Calculated properties

[r²SCAN-L] HfO₂ (space group Pmn2₁), (010)-oriented surface, 10.2 Å slab (remark: doubtful: it includes the strain energy of another functional's geometry): surface energy = 1.0 J/m²
[r2SCAN] Ba₃LaO₄ (space group I4/mmm), (100)-oriented surface, 13.4 Å slab: surface energy = 0.4 J/m²
[MACE-MPA-0 (machine-learned potential)] CoCu₈ (space group I4/mmm), (001)-oriented surface, 7.1 Å slab: surface energy = 1.5 J/m²
[r2SCAN] beta-LiSn, (001)-oriented surface, 17.1 Å slab: surface energy = 0.7 J/m²
[PBEsol] Pd₂B (space group Pnnm), (110)-oriented surface, 3.5 Å slab: surface energy = 1.6 J/m²
[r2SCAN] Ti₂Nb₃N₅ (space group C2/m), (010)-oriented surface, 8.6 Å slab: surface energy = 1.3 J/m²
[PET-OMAD-S (machine-learned potential)] HfPd₄Al₃ (space group R3̄m), (112̄0)-oriented surface, 11.0 Å slab: surface energy = 1.4 J/m²
[HSEsol] Sc₂NiAl (space group P4/mmm), (110)-oriented surface, 4.5 Å slab (remark: doubtful: it includes the strain energy of another functional's geometry): surface energy = 1.5 J/m²
[PBEsol] Hf₂Au₃ (space group P4/nmm), (100)-oriented surface, 5.3 Å slab: surface energy = 2.1 J/m²
[LDA] K₂AuAgO₄ (space group Amm2), (010)-oriented surface, 6.4 Å slab (remark: doubtful: it includes the strain energy of another functional's geometry): surface energy = 0.3 J/m²
[r2SCAN] Nb₂CoNi₃ (space group P6₃/mmc), (101̄0)-oriented surface, 8.2 Å slab (remark: doubtful): surface energy = 2.5 J/m²
[HSE06] CoNi3 (space group R-3m), (11-20) surface, 3.7 Å film (remark: doubtful: it includes the strain energy of another functional's geometry): surface energy = 1.7 J/m²
[HSE12s] Ba3As (space group R-3m), (11-20) surface, 9.2 Å film (remark: doubtful: it includes the strain energy of another functional's geometry): surface energy = 0.4 J/m²
[HSE06] FeNi₄Al (space group C2/m), (100)-oriented surface, 11.4 Å slab (remark: doubtful: it includes the strain energy of another functional's geometry): surface energy = 1.9 J/m²
[SevenNet-0 (machine-learned potential)] HfZrCSi (space group P4/mmm), (110)-oriented surface, 5.0 Å slab: surface energy = 0.8 J/m²
[PBEsol] Mg4Pt3 (space group R-3m), (0001) surface, 21.2 Å film: surface energy = 1.0 J/m²